Simulation summary

compound	space group	method	result	experiment
HgZnS2	P-4m2	r²SCAN shifted to the HSE06 gap	static index of refraction (electronic only) 2.55; ε_inf 6.51; refractive index at a wavelength of 589 nm 2.78; Δn (long-wavelength limit) 0.040; Δn(589 nm) 0.182; direct absorption edge (α = 1 μm⁻¹) 1.57 eV	-
GaNb₄Te₄Se₄	No. 216	r²SCAN+rVV10 shifted to the HSE06 gap	static index of refraction (electronic only) 3.64; ε_inf 13.3; refractive index at a wavelength of 589 nm 3.23; direct absorption edge (α = 1 μm⁻¹) 1.14 eV; theoretical E_onset − Eg 0.36 eV; direct absorption edge (α = 10 μm⁻¹) 1.27 eV	-
Na₂IrH₇	No. 15	r²SCAN+rVV10 shifted to the HSE06 gap	static index of refraction (electronic only) 1.80; ε_inf 3.25; refractive index at a wavelength of 589 nm 1.84; Δn (long-wavelength limit) 0.023; Δn(589 nm) 0.024; Abbe number Vd 30	-
C6H18I2N2	P21/c	r²SCAN+rVV10 shifted to the HSE06 gap	static index of refraction (electronic only) 1.71; ε_inf 2.93; refractive index at a wavelength of 589 nm 1.74; Δn (long-wavelength limit) 0.035; Δn(589 nm) 0.040; Abbe number Vd 34	-
BaTm2O4	Pnma	r²SCAN shifted to the HSE06 gap	static index of refraction (electronic only) 1.94; ε_inf 3.77; refractive index at a wavelength of 589 nm 1.97; Δn (long-wavelength limit) 0.021; Δn(589 nm) 0.023; Abbe number Vd 45	-
C₇H₉NO₃	No. 19	r²SCAN+rVV10 shifted to the HSE06 gap	static index of refraction (electronic only) 1.66; ε_inf 2.76; refractive index at a wavelength of 589 nm 1.69; Δn (long-wavelength limit) 0.053; Δn(589 nm) 0.057; Abbe number Vd 35	-
BeCrSnF₆	No. 1	r²SCAN+U+rVV10 shifted to the HSE06 gap	static index of refraction (electronic only) 1.59; ε_inf 2.52; refractive index at a wavelength of 589 nm 1.61; Δn (long-wavelength limit) 0.033; Δn(589 nm) 0.043; Abbe number Vd 38	-
NaTi₈O₁₃	No. 1	r²SCAN+U shifted to the HSE06 gap	static index of refraction (electronic only) 2.38; ε_inf 5.67; refractive index at a wavelength of 589 nm 2.96; Δn (long-wavelength limit) 0.141; Δn(589 nm) 0.830; direct absorption edge (α = 1 μm⁻¹) 1.61 eV	-
TlBeGaCl₄	No. 11	r²SCAN+rVV10 shifted to the HSE06 gap	static index of refraction (electronic only) 2.00; ε_inf 3.99; refractive index at a wavelength of 589 nm 2.06; Δn (long-wavelength limit) 0.047; Δn(589 nm) 0.049; Abbe number Vd 22	-
CsNpWO₆	No. 74	r²SCAN shifted to the HSE06 gap	static index of refraction (electronic only) 2.16; ε_inf 4.65; refractive index at a wavelength of 589 nm 2.35; Δn (long-wavelength limit) 0.032; Δn(589 nm) 0.119; direct absorption edge (α = 1 μm⁻¹) 2.24 eV	-
BaRuTeO6	P312	r²SCAN shifted to the HSE06 gap	static index of refraction (electronic only) 2.07; ε_inf 4.30; refractive index at a wavelength of 589 nm 2.51; Δn (long-wavelength limit) 0.237; Δn(589 nm) 0.790; direct absorption edge (α = 1 μm⁻¹) 2.18 eV	-
Y₃ONS₂	No. 12	r²SCAN shifted to the HSE06 gap	static index of refraction (electronic only) 2.30; ε_inf 5.28; refractive index at a wavelength of 589 nm 2.39; Δn (long-wavelength limit) 0.029; Δn(589 nm) 0.034; Abbe number Vd 18	-
calcium difluoride	No. 136	r²SCAN shifted to the HSE06 gap	static index of refraction (electronic only) 1.41; ε_inf 1.98; refractive index at a wavelength of 589 nm 1.41; Δn (long-wavelength limit) 0.024; Δn(589 nm) 0.025; Abbe number Vd 100	CaF2 (Fm-3m): refractive index 1.43 (typical value), size of the birefringence 0.0025 (evaporated film, from columnar microstructure, optic axis normal to film); CaF2 (fluorite, Fm-3m): electronic permittivity 2.047 (80 K)
KB₅O₇(OH)₂	No. 14	r²SCAN shifted to the HSE06 gap	static index of refraction (electronic only) 1.51; ε_inf 2.28; refractive index at a wavelength of 589 nm 1.52; Δn (long-wavelength limit) 0.062; Δn(589 nm) 0.064; Abbe number Vd 83	-
Bi₂GeSe₄	No. 160	r²SCAN+rVV10 shifted to the HSE06 gap	static index of refraction (electronic only) 4.71; ε_inf 22.2; refractive index at a wavelength of 589 nm 5.43; Δn (long-wavelength limit) 0.186; Δn(589 nm) 0.250; direct absorption edge (α = 1 μm⁻¹) 0.47 eV	-
C₄H₁₁NO₃S	No. 14	r²SCAN+rVV10 shifted to the HSE06 gap	static index of refraction (electronic only) 1.58; ε_inf 2.49; refractive index at a wavelength of 589 nm 1.59; Δn (long-wavelength limit) 0.013; Δn(589 nm) 0.013; Abbe number Vd 76	-